Mo2Ni6P3 (Pmmn) by r²SCAN => interband contribution to ε2 at 0.5 eV 85, interband contribution to ε2 at 0.75 eV 57, interband contribution to ε2 at 1 eV 48, interband contribution to ε2 at 1.25 eV 36, interband contribution to ε2 at 1.5 eV 29, interband contribution to ε2 at 2 eV 23
Zr2ZnN (P63/mmc) by r²SCAN => interband contribution to ε2 at 3 eV 12, interband contribution to ε2 at 5 eV 6.5
TaPtCuZn (F-43m) by r²SCAN => interband contribution to ε2 at 0.5 eV 0.03, interband contribution to ε2 at 0.75 eV 6.0, interband contribution to ε2 at 1 eV 20, interband contribution to ε2 at 1.25 eV 28, interband contribution to ε2 at 1.5 eV 42, interband contribution to ε2 at 2 eV 25
AgAu4Zn15 (P4/mmm) by r²SCAN => interband contribution to ε2 at 0.5 eV 62, interband contribution to ε2 at 0.75 eV 44, interband contribution to ε2 at 1 eV 46, interband contribution to ε2 at 1.25 eV 36, interband contribution to ε2 at 1.5 eV 28, interband contribution to ε2 at 2 eV 14
Hf4BC2 (Cmcm) by r²SCAN => interband contribution to ε2 at 3 eV 10, interband contribution to ε2 at 5 eV 9.1
La2RhZn4Ga3 (P-4m2) by r²SCAN => interband contribution to ε2 at 3 eV 13, interband contribution to ε2 at 5 eV 7.7
zinc silicon arsenide (R3m) by r²SCAN => interband contribution to ε2 at 3 eV 7.5, interband contribution to ε2 at 5 eV 16
PtAg2Zn3 (Cmmm) by r²SCAN => interband contribution to ε2 at 0.5 eV 89, interband contribution to ε2 at 0.75 eV 43, interband contribution to ε2 at 1 eV 21, interband contribution to ε2 at 1.25 eV 12, interband contribution to ε2 at 1.5 eV 7.1, interband contribution to ε2 at 2 eV 3.4
IrTe2 (C2) by r2SCAN+rVV10 => interband contribution to ε2 at 3 eV 17, interband contribution to ε2 at 5 eV 9.1
RbNbNiS3 (P21/m) by r²SCAN => interband contribution to ε2 at 0.5 eV 16, interband contribution to ε2 at 0.75 eV 6.0, interband contribution to ε2 at 1 eV 5.6, interband contribution to ε2 at 1.25 eV 3.7, interband contribution to ε2 at 1.5 eV 4.9, interband contribution to ε2 at 2 eV 6.7
YCo2Si2 (I4/mmm) by r²SCAN => interband contribution to ε2 at 0.5 eV 47, interband contribution to ε2 at 0.75 eV 44, interband contribution to ε2 at 1 eV 27, interband contribution to ε2 at 1.25 eV 21, interband contribution to ε2 at 1.5 eV 17, interband contribution to ε2 at 2 eV 13
Sr3Rh2P (R-3c) by r²SCAN => interband contribution to ε2 at 0.5 eV 19, interband contribution to ε2 at 0.75 eV 6.0, interband contribution to ε2 at 1 eV 4.0, interband contribution to ε2 at 1.25 eV 3.8, interband contribution to ε2 at 1.5 eV 3.5, interband contribution to ε2 at 2 eV 6.2